clean (001)-oriented monoclinic HfO2 surface, surface Hf atom (bonded to 6 O, and to O of the adsorbate; 1.1 Å below the adsorbate-free surface's top heavy atom) beside intact adsorbed EtOH, at a coverage of 0.95/nm²
functional: r2SCAN ΔSCF on r2SCAN+rVV10 geometries
remark: its lab check passed, but had no case like this; the surface is metastable, as it has a lower form; at best metastable, as a reacted form is lower; less sure for a transition metal in a compound
Hf 4f7/2 relative binding energy (substrate line set to zero): 0.12 eV
initial-state contribution to the substrate-referenced hafnium 4f7/2 binding-energy shift: 0.00 eV
final-state contribution to the Hf 4f7/2 core-level shift relative to the substrate peak: 0.12 eV